First-principles data

gaseous La(OH)3, name: trihydroxolanthanum by ωB97M-V//ωB97X-D3(BJ) -> contribution of oxygen 2p atomic orbitals to the molecular orbital that loses an electron on vertical ionization 97 %, RMS radius of the orbital vacated by vertical ionization 2.3 Å
α-arsenic(III) telluride [C2/m], Ru atom occupying an As lattice site, on the 4i site with 6 Te neighbours at a mean 2.87 Å by r2SCAN+rVV10 -> Ru–Te nearest-neighbour bond length for charge 0 2.62 Å, displacement of Ru from the lattice site in charge state 0 0.17 Å, Ru–Te nearest-neighbour bond length for charge -1 2.62 Å, displacement of Ru from the lattice site in charge state -1 0.18 Å
a-SiN:H ([H] = 20 at.%, cell composition Si₄₄N₆₂H₂₆), one NH3 molecule, at one cell's bottleneck, in a ring of 8 Si and 8 N atoms, centred 1.26 Å from the nearest atom of the undisturbed glass, closest contact H to N 1.48 Å by r2SCAN+rVV10 (remark: not checked against measurements; the glass is a bond-switching model; for the intact gas, which may also react with the glass) -> percolation barrier for permeation through the glass, measured from the free gas 1.74 eV, migration barrier from the lowest-energy site to the highest saddle point on the most favorable path through the glass 2.92 eV, zero-point contribution to the permeation barrier 0.14 eV
bare TiN(100) slab, reaction [C2H5O]* + Hf(NMe2)4 → NMe2* + [C2H5O]Hf(NMe2)3 (Hf(NMe2)4 = tetrakis(dimethylamido)hafnium) at a full inhibitor layer of ethanol (bound by EtOH → C2H5O* + ½ H2; 6.7 per nm²), 1.78 nm² cell, gas at 10 Pa by transition-state theory on r2SCAN+rVV10 (remark: not checked against measurements; from a constrained structure, not a true saddle; the final products' energy is unknown; with estimated vibrations) -> base-10 logarithm of the per-site net rate in s⁻¹ at 150 °C, assuming no competing reactions -46.2, base-10 logarithm of the per-site net rate in s⁻¹ at 250 °C, assuming no competing reactions -38.8, base-10 logarithm of the per-site net rate in s⁻¹ at 350 °C, assuming no competing reactions -33.7
amorphous In-Ga oxide (In:Ga = 2:1), Ga atom (neighbours O at 1.81, 1.85, 1.85 and 1.99 Å; nearest metal In at 3.05 Å; 2.32 Å from the defect) at an O vacancy (charge +2; the missing O was bonded to 1 In and 2 Ga; nearest metals Ga at 2.3 Å, Ga at 2.4 Å, In at 2.4 Å, Ga at 3.1 Å and Ga at 3.1 Å) by HSE06 on r2SCAN geometries (remark: such values missed their lab check; a learned potential made the glass; the structure isn't a minimum in HSE06; includes a lasting rearrangement of the glass) -> nuclear quadrupole coupling constant C_Q of ⁷¹Ga 31.9 MHz, η_Q 0.16
amorphous 1:3:2 indium-gallium-zinc oxide, Zn atom (bonded to 4 O; 3.89 Å from the defect) at an O vacancy (charge 0; the missing O was bonded to 2 Ga and 1 Zn; nearest metals Ga at 1.6 Å, Ga at 1.7 Å, Zn at 1.8 Å, Ga at 3.7 Å and Zn at 3.9 Å) by r2SCAN (remark: not checked against measurements; a learned potential made the glass; with the core hole its sign may differ) -> initial-state Zn 1s core-level shift (CLS) from the mean Zn binding energy in the defect-free film -0.07 eV, change in the atom's initial-state Zn 1s binding energy on introducing the defect -0.03 eV
Ge-Ge bond oxidation by HO₂⁻ in water (Ge cluster model GeH(GeH₃)(OH)-GeH₃), 3 further explicit waters, etchant at 1 mol/L, one-step oxidation by ωB97M-V/SMD//B3LYP-D4 (remark: this method missed its lab check; ωB97M-V's barriers for Ge and SiGe are far above those from measured etch rates) -> maximum Gibbs energy rise from the reactants or any minimum to a later transition state at 25 °C 82.4 kJ mol⁻¹, log10 of the per-bond transition state theory rate in s⁻¹ at 25 °C in 1 M etchant -1.6, log10 of the dilute-limit bimolecular TST rate constant per bond in M⁻¹ s⁻¹ at 25 °C -1.6
rhombohedral bismuth(III) telluride, C in an interstitial position by G0W0@r2SCAN + r2SCAN+rVV10 relaxation energies (remark: a lower state may be missing; spin-orbit coupling matters here, and is left out; a charge may not be stable; not converged with the cell's size; not checked against measurements) -> ε(4+/3+) − E_v 0.18 eV, ε(3+/2+) − E_v 0.13 eV
clean W(110) surface, HfCl4 adsorbed on a full inhibitor layer of ethanol (bound by EtOH → C2H5O* + ½ H2; 6.7 per nm²), 1.48 nm² cell, gas at 10 Pa by transition-state theory on r2SCAN+rVV10 (remark: not checked against measurements; with estimated vibrations) -> base-10 logarithm of the equilibrium fractional coverage of the intact adsorbate at 250 °C, without reactions -9.4
gas-phase ion-pair formation e⁻ + AlMe2(NEt2) → AlMe2⁻ + NEt2⁺ (rearranged) + e⁻ by PBE0-D3(BJ)//ωB97X-D3(BJ) (remark: not checked against measurements) -> thermodynamic energy threshold E_thr at 0 K 8.19 eV
gas-phase dissociative ionization e⁻ + Sn(CH2SiMe3)Cl3 → Sn(CH2SiMe3)Cl2 + Cl⁺ + 2 e⁻ by r2SCAN-D4//ωB97X-D3(BJ) (remark: not checked against measurements) -> thermodynamic energy threshold E_thr at 0 K 16.70 eV
zincblende Si₀.₅Ge₀.₅, missing Si atom, an ordered alloy, net spin 3 μB at charge -1 and 2 μB at charge -2 by DD-r2SCAN (remark: the spin is unsure; such values missed their lab check) -> PL band width W(0 K) for hole capture by the -2 state 0.11 eV